initially unpassivated, dimerized silicon (100) in the buckled p(2×2) structure, after adsorbing 0.8 sulfur atoms per nm², 1.18 nm² slab cell by r²SCAN+rVV10 -> Q_Bader (mean, before modification) of surface Si that ends up bonded to 1 added S -0.01 e, avg. Bader partial charge, surface Si carrying 1 added S, after modification 0.47 e, mean Si–Si back-bond length before modification, for back bonds that stay intact, surface Si bonded to 1 of the added S 2.352 Å, final mean length of surviving Si–Si back bonds at surface Si coordinated by 1 added S 2.331 Å